Simulation summary

GGA-PBEsol predicts that Zn substituting for Cd (site 1 of 3) in Cd3Hg5Se8 (Pm) (1 in 6) has a computed HOMO-LUMO energy gap ΔE_HL of 0.000 eV.
BEEF-vdW predicts that Fe substituting for Ga in SC16 GaAs (Pa-3) (1 in 16) (remark: doubtful: the moment doesn't fit the electron count, so bands are partly filled on this k-mesh) has a computed HOMO-LUMO energy gap ΔE_HL of 0.000 eV.
vdW-DF-cx predicts that a neutral O monovacancy (5-fold site) in monoclinic Li3BiO4 (No. 13) (32-atom supercell) has a computed HOMO-LUMO energy gap ΔE_HL of 0.776 eV.
HSE gives Pr incorporated on the La sublattice in orthorhombic Mg2LaNbN4 (No. 31) (sublattice concentration 1/4) a computed HOMO-LUMO energy gap ΔE_HL of 3.510 eV, a total spin moment m_s of the cell of 2 Bohr magnetons and a largest local spin magnetic moment μ_spin of 1.894 Bohr magnetons.
r2SCAN+D3(BJ)-ATM predicts that Sc substituting for Zr in Zr3Au2Al (Fd-3m) (1 in 12) has a computed HOMO-LUMO energy gap ΔE_HL of 0.000 eV.
HSE predicts that a neutral Sb monovacancy (site 2 of 5) in triclinic In5AlPSb5 (No. 1) (36-atom supercell) has a computed HOMO-LUMO energy gap ΔE_HL of 0.000 eV.
r2SCANh predicts that Cl incorporated on the O sublattice (site 1 of 3) in tetragonal Ba2CuSi2O7 (No. 113) (sublattice concentration 1/28) has a computed HOMO-LUMO energy gap ΔE_HL of 0.000 eV, a total spin moment m_s of the cell of 3 Bohr magnetons and a largest local spin magnetic moment μ_spin of 0.702 Bohr magnetons.
r2SCAN+D3(BJ)-ATM predicts that a neutral Rb monovacancy in trigonal ordered Cs0.5Rb0.5Cd0.5Hg0.5Sb (No. 156) (24-atom supercell) has a computed HOMO-LUMO energy gap ΔE_HL of 0.000 eV.
HSE gives monoclinic ordered Ta0.5Nb0.5P (No. 7) a computed HOMO-LUMO energy gap ΔE_HL of 0.000 eV.
GGA-PBEsol predicts that a neutral Ga-on-In antisite (site 1 of 3) in In3Ga4PAs6 (R3m) (42-atom cell) (remark: doubtful: it relaxed to a cell whose proportions differ from the given one's by over 8%) has a computed HOMO-LUMO energy gap ΔE_HL of 0.000 eV.
HSE03 gives tetragonal ordered HgS0.5Se0.25Te0.25 (No. 121) a computed HOMO-LUMO energy gap ΔE_HL of 0.000 eV.
rev-vdW-DF2 gives neutral antisite S on the Te sublattice (site 4 of 6) in rhombohedral ordered CdS0.125Se0.125Te0.75 (No. 160) (48-atom supercell) a computed HOMO-LUMO energy gap ΔE_HL of 0.150 eV.
HSE06+D3(BJ) gives CuSiO3 (Pmma) (remark: not the ground state) a computed HOMO-LUMO energy gap ΔE_HL of 3.823 eV and a largest local spin magnetic moment μ_spin of 0.777 Bohr magnetons.
HISS predicts that W incorporated on the Re sublattice in monoclinic LiBa2ReN4 (No. 11) (12.5% W-doped) has a computed HOMO-LUMO energy gap ΔE_HL of 1.940 eV, a total spin moment m_s of the cell of 1 Bohr magnetons and a largest local spin magnetic moment μ_spin of 0.601 Bohr magnetons.
optB86b-vdW gives CsRbMgSn (Amm2) a computed HOMO-LUMO energy gap ΔE_HL of 0.122 eV.
HSE predicts that S substituting for As (site 4 of 5) in In7GaAs5Sb3 (Pm) (1 in 10) has a computed HOMO-LUMO energy gap ΔE_HL of 0.000 eV.